Simulation summary

With hybrid DFT (HSE06), we obtain for SnSr4S5 (space group I4, tetragonal) a magnetic moment per atom of 0.00 μ_B/atom.

With DFT (r2SCAN), we obtain for Sn5Al4Li9 (space group P-3m1, trigonal) a magnetic moment per atom of 0.00 μ_B/atom.

With DFT (r2SCAN), we obtain for Mo4BiNa5O16 (space group I41/a, tetragonal) a magnetic moment per atom of 0.00 μ_B/atom.

Calculations on WSnO4 (space group Ama2, orthorhombic) with DFT (r2SCAN) yield a magnetic moment per atom of 0.00 μ_B/atom.

Calculations on InTcSc2 (space group Fm-3m, cubic) with DFT (LDA) yield a magnetic moment per atom of 0.00 μ_B/atom.

Calculations on BaRa (space group Fd-3m, cubic) with DFT (r2SCAN) yield a magnetic moment per atom of 0.00 μ_B/atom.

With DFT (r2SCAN), we obtain for CsB2C4 (space group P-6m2, hexagonal) a magnetic moment per atom of 0.00 μ_B/atom.

With vdW-DF-cx, we obtain for ThCuLiI6 (space group P3, trigonal) a magnetic moment per atom of 0.00 μ_B/atom.

Calculations on NbMg2B4 (space group Immm, orthorhombic) with DFT (r2SCAN) yield a magnetic moment per atom of 0.00 μ_B/atom.

With DFT (PBEsol), we obtain for Sc2GaO6B (space group P21/m, monoclinic) a magnetic moment per atom of 0.00 μ_B/atom.

Calculations on MgCsHF2 (space group P4/mmm, tetragonal) with r2SCAN+rVV10 yield a magnetic moment per atom of 0.00 μ_B/atom.

With DFT (r2SCAN), we obtain for RuSc2LiC4 (space group Immm, orthorhombic) a magnetic moment per atom of 0.00 μ_B/atom.

With DFT (r2SCAN), we obtain for Sn6As2P3S (space group Cmmm, orthorhombic) a magnetic moment per atom of 0.00 μ_B/atom.

With DFT (r2SCAN), we obtain for NbSr2O4 (space group P4/mmm, tetragonal) a magnetic moment per atom of 0.00 μ_B/atom.

Calculations on YInAl2 (space group P4/mmm) with DFT (PBE) yield a magnetic moment per atom of 0.00 μ_B/atom.

Calculations on BaPtN (space group P42/mmc) with DFT (r2SCAN) yield a magnetic moment per atom of 0.00 μ_B/atom.

With r2SCAN+rVV10, we obtain for Pr2NaBr6 (space group P-3, trigonal) (remark: 4f moments left out) a magnetic moment per atom of 0.04 μ_B/atom.

Calculations on Zr4Ca3BaO12 (space group Im-3, cubic) with DFT (r2SCAN) yield a magnetic moment per atom of 0.00 μ_B/atom.

With r2SCAN+rVV10, we obtain for ReTe2 (space group P21/c) a magnetic moment per atom of 0.00 μ_B/atom.

With vdW-DF3-opt2, we obtain for Cu2H (space group P-3m1, trigonal) a magnetic moment per atom of 0.00 μ_B/atom.

Calculations on Ba2Cu3P4 (space group Ibam) with DFT (r2SCAN) yield a magnetic moment per atom of 0.00 μ_B/atom.

Calculations on AlReLu2 (space group Fm-3m, cubic) with DFT (r2SCAN) yield a magnetic moment per atom of 0.00 μ_B/atom.

With DFT (r2SCAN), we obtain for AlMoNb2 (space group P42/mmc, tetragonal) a magnetic moment per atom of 0.00 μ_B/atom.

Calculations on PdSe2Br6 (space group C2/m, monoclinic) with rev-vdW-DF2 yield a magnetic moment per atom of 0.00 μ_B/atom.

With rev-vdW-DF2, we obtain for PbIBr (space group Aem2) a magnetic moment per atom of 0.00 μ_B/atom.

Calculations on TcSb2 (space group I4/mcm) with DFT (r2SCAN) yield a magnetic moment per atom of 0.00 μ_B/atom.

With DFT (PBEsol), we obtain for La3NiN (space group Pnma) a magnetic moment per atom of 0.00 μ_B/atom.

With DFT (r2SCAN), we obtain for tetragonal IrTi a magnetic moment per atom of 0.00 μ_B/atom.

Calculations on LiSbO3 (space group Pnna) with DFT (r2SCAN) yield a magnetic moment per atom of 0.00 μ_B/atom.

Calculations on In2Ba3I8 (space group C2, monoclinic) with r2SCAN+rVV10 yield a magnetic moment per atom of 0.00 μ_B/atom.

With DFT (r2SCAN), we obtain for NpBa2LiO6 (space group I4/m, tetragonal) a magnetic moment per atom of 0.00 μ_B/atom.

With DFT (r2SCAN), we obtain for KNaBi2S4 (space group C2/m) a magnetic moment per atom of 0.00 μ_B/atom.